Simulation summary

Compound & Case & Method & Remark & E$_{vac}$ − E$_{VBM}$ [eV] \\
\hline
PbSe$_2$Sn & nanosheet & LAK & doubtful: it relaxed to a cell whose proportions differ from the given one's by over 8% & 4.3 \\
Bi$_3$SbTe$_6$ & nanosheet & PBE & - & 5.3 \\
BiSbSe$_2$Te & nanosheet & PBEsol & doubtful & 5.2 \\
MoS$_2$Se$_2$W & nanosheet, in-plane ε$_{xx}$ = ε$_{yy}$ = -0.8% & PBE & - & 5.4 \\
BSb & nanosheet & r²SCAN & - & 4.7 \\
BiS$_4$SbSn & nanosheet & HSE06@PBE & doubtful & 6.1 \\
HfZrSe4 & sheet, +2.4% uniaxial strain in its plane, at right angles to a shortest lattice vector, other dimensions held & HSEsol & - & 6.1 \\
SSeSn & nanosheet & HSEsol & doubtful & 6.4 \\